DFT results

unsupported (-111) nanosheet comprising 6 cationic layers of m-ZrO2 (P21/c), bare, doped with 2 In for Zr and 1 O vacancy per 44 Å² cell, dopants in the second cation layer by r²SCAN+rVV10 (remark: this method missed its lab check; includes a move of the O vacancy to the surface) => E_seg of In from mid-film, negative = favorable -0.339 eV per In